Simulation summary

Q: What does DFT-LDA give for V3GaO8 (space group Cm) (-3.6% uniaxial strain along [010], other dimensions held)?
A: The largest single-site spin moment (m_max) is 0.943 μ_B.

Task: estimate the DFT (PBEsol) result for Al1 Sc1 Zr1 (space group No. 129).
Answer: bulk modulus B_0 87 GPa